Within r2SCAN, Co substituting for Pt in FePt2Ni9 (P4/mmm) (1 in 8) is found to have a unit-cell edge length a of 3.584 Å, a lattice parameter c of 10.70 Å, a mean dopant-site bond length (CN = 12) of 2.505 Å and an atomic volume change ΔΩ/Ω0 of -0.799 %. In7NP3As3 (#44) was studied in r2SCAN, where its unit-cell edge length a equals 4.157 Å, its cell parameter along the b axis equals 4.158 Å and its lattice parameter c equals 40.65 Å. Within r2SCAN, a W_Nb center (site 2 of 3) in TaNb3N4 (#38) (1 in 9) is found to have a unit-cell edge length a of 2.942 Å, a cell parameter along the b axis of 5.746 Å, a lattice parameter c of 10.19 Å, a mean dopant-site bond length (CN = 6) of 2.199 Å and an atomic volume change ΔΩ/Ω0 of -0.662 %. Within HSE06, a Rh_W center in wolframite-type magnesium tungsten oxide (#13) (1 in 8) is found to have a unit-cell edge length a of 4.680 Å, a cell parameter along the b axis of 5.670 Å, a lattice parameter c of 4.931 Å, a mean dopant-site bond length (CN = 6) of 1.919 Å and an atomic volume change ΔΩ/Ω0 of -0.227 %. A Ge_Te center (6-fold site) in Bi2Te3-type diindium tritelluride (#166) (1 in 21) was studied in r2SCAN+D3(BJ), where its unit-cell edge length a equals 4.275 Å, its lattice parameter c equals 28.59 Å, its mean dopant-site bond length (CN = 6) equals 2.983 Å and its atomic volume change ΔΩ/Ω0 equals -2.203 %. Within HSE06, Li2PbGeSe4 (#121) is found to have a unit-cell edge length a of 6.848 Å, a lattice parameter c of 8.128 Å, a density of 5.312 g/cm³, an avg. NN distance rNN of 2.512 Å and a minimum interatomic distance of 2.352 Å. Hf2Ti2N3 (#2) was studied in r2SCAN, where its unit-cell edge length a equals 3.137 Å, its cell parameter along the b axis equals 5.269 Å and its lattice parameter c equals 5.505 Å. A Ru_Fe center in Mn3FeSi4 (#146) (1 in 4) was studied in PBEsol, where its unit-cell edge length a equals 6.330 Å, its lattice parameter c equals 7.730 Å, its mean dopant-site bond length (CN = 13) equals 2.597 Å and its atomic volume change ΔΩ/Ω0 equals 1.376 %. P substituting for Se (next to 4 Zn) in MgZnSSe (Cm) (11.1% P) was studied in r2SCAN, where its unit-cell edge length a equals 14.81 Å, its cell parameter along the b axis equals 3.978 Å, its lattice parameter c equals 9.555 Å, its mean dopant-site bond length (CN = 4) equals 2.352 Å and its atomic volume change ΔΩ/Ω0 equals -0.673 %. Bi3SeS3 (#11) was studied in PBEsol, where its unit-cell edge length a equals 9.035 Å, its cell parameter along the b axis equals 3.832 Å, its lattice parameter c equals 11.34 Å, its density equals 6.789 g/cm³, its avg. NN distance rNN equals 2.749 Å and its angle between the a and c axes of the conventional cell equals 90.81 degrees. KTiF2Cl2 (#123) was studied in r2SCAN, where its unit-cell edge length a equals 3.912 Å and its lattice parameter c equals 8.257 Å. Within r2SCAN, Hf3Zr2CN4 (#160) is found to have a unit-cell edge length a of 3.236 Å and a lattice parameter c of 39.60 Å. Within r2SCAN, CaPt3PdB (#191) is found to have a unit-cell edge length a of 5.444 Å and a lattice parameter c of 7.570 Å. Y5CS5 (#12) was studied in r2SCAN, where its unit-cell edge length a equals 12.29 Å, its cell parameter along the b axis equals 5.449 Å, its lattice parameter c equals 7.668 Å, its density equals 4.208 g/cm³, its avg. NN distance rNN equals 2.634 Å and its angle between the a and c axes of the conventional cell equals 108.6 degrees. Within PBEsol, BaPd2SnSb (#2) is found to have a unit-cell edge length a of 4.660 Å, a cell parameter along the b axis of 4.677 Å and a lattice parameter c of 10.81 Å. A Ga_Sn center in La3Pd2NiSn3 (#157) (1 in 9) was studied in r2SCAN, where its unit-cell edge length a equals 7.650 Å, its lattice parameter c equals 4.106 Å, its mean dopant-site bond length (CN = 12) equals 3.142 Å and its atomic volume change ΔΩ/Ω0 equals -1.126 %.